Simulation summary

Q: What does r²SCAN with the coupling to phonons give for Ti$_2$BN (Cmcm)?
A: The Sommerfeld constant from r2SCAN with any spin-orbit coupling correction included is 4.75 mJ/(mol K²).

Q: What does r²SCAN with the coupling to phonons give for Zr$_3$Nb$_2$MoO (Fd-3m) (spin-orbit: if heavy)?
A: The Sommerfeld constant from r2SCAN with any spin-orbit coupling correction included is 18.40 mJ/(mol K²).

Q: What does r²SCAN with the coupling to phonons give for CrRu$_3$B$_8$ (P-6m2) (spin-orbit: if heavy)?
A: The Sommerfeld constant from r2SCAN with any spin-orbit coupling correction included is 8.89 mJ/(mol K²).

Task: estimate the r²SCAN with the coupling to phonons result for ZrNb$_2$C$_3$ (Immm).
Answer: Sommerfeld constant from r2SCAN with any spin-orbit coupling correction included 7.46 mJ/(mol K²)

Q: What does r²SCAN with the coupling to phonons give for GeP$_3$ (R-3m) (spin-orbit: if heavy)?
A: The Sommerfeld constant from r2SCAN with any spin-orbit coupling correction included is 2.63 mJ/(mol K²).

Q: What does Eliashberg theory (on r²SCAN's linear response, with PBEsol's spin-orbit correction) give for CaYIr$_4$ (P-6m2)?
A: The Sommerfeld constant from r2SCAN with any spin-orbit coupling correction included is 16.17 mJ/(mol K²), the anisotropic Eliashberg T$_c$ (r2SCAN, with any spin-orbit correction) is 1.0 K, the total EPC strength is 0.47, the T$_c$ (iso. Eliashberg, r2SCAN, incl. any SOC correction) is 0.8 K, the intrinsic London penetration depth from r²SCAN, with any correction for spin-orbit coupling is 91 nm and the ξ$_0$ (clean limit, r2SCAN + any SOC correction) is 296 nm.

Task: estimate the r²SCAN with the coupling to phonons result for ZnAl$_6$Si$_2$ (C2/m) (spin-orbit: if heavy).
Answer: Sommerfeld constant from r2SCAN with any spin-orbit coupling correction included 13.44 mJ/(mol K²)

Task: estimate the r²SCAN with the coupling to phonons result for ZrNbN (P4/mmm) (spin-orbit: if heavy).
Answer: Sommerfeld constant from r2SCAN with any spin-orbit coupling correction included 5.53 mJ/(mol K²)

Q: What does r²SCAN with the coupling to phonons give for NaC$_6$ (Immm) (spin-orbit: if heavy)?
A: The Sommerfeld constant from r2SCAN with any spin-orbit coupling correction included is 7.18 mJ/(mol K²).

Q: What does r²SCAN with the coupling to phonons give for TiMo$_2$C$_2$ (P-3m1)?
A: The Sommerfeld constant from r2SCAN with any spin-orbit coupling correction included is 6.12 mJ/(mol K²).

Q: What does r²SCAN with the coupling to phonons give for Mo$_4$TcSiB$_2$ (Fmm2)?
A: The Sommerfeld constant from r2SCAN with any spin-orbit coupling correction included is 24.12 mJ/(mol K²).

Q: What does r²SCAN with the coupling to phonons give for Ti$_5$C$_4$H (I4/m) (spin-orbit: if heavy)?
A: The Sommerfeld constant from r2SCAN with any spin-orbit coupling correction included is 14.95 mJ/(mol K²).

Task: estimate the r²SCAN with the coupling to phonons result for VMo (Fd-3m) (spin-orbit: if heavy).
Answer: Sommerfeld constant from r2SCAN with any spin-orbit coupling correction included 5.22 mJ/(mol K²)

Q: What does r²SCAN with the coupling to phonons give for Zr3Zn (P4/mmm) (spin-orbit: if heavy)?
A: The Sommerfeld constant from r2SCAN with any spin-orbit coupling correction included is 16.52 mJ/(mol K²).

Q: What does r²SCAN with the coupling to phonons give for TiNb$_3$V$_7$Mo (Cm)?
A: The Sommerfeld constant from r2SCAN with any spin-orbit coupling correction included is 35.36 mJ/(mol K²).

Q: What does Eliashberg theory (on r²SCAN's linear response, with PBEsol's spin-orbit correction) give for Hf$_2$ZrN (Cmmm)?
A: The Sommerfeld constant from r2SCAN with any spin-orbit coupling correction included is 4.77 mJ/(mol K²), the anisotropic Eliashberg T$_c$ (r2SCAN, with any spin-orbit correction) is 0.0 K, the total EPC strength is 0.29, the isotropic Eliashberg T$_c$ is 0.0 K, the λ⟨ω²⟩ (r2SCAN, with any SOC correction) is 259 meV² and the α²F-weighted log-average phonon energy from r2SCAN, including any correction for SOC is 20.4 meV.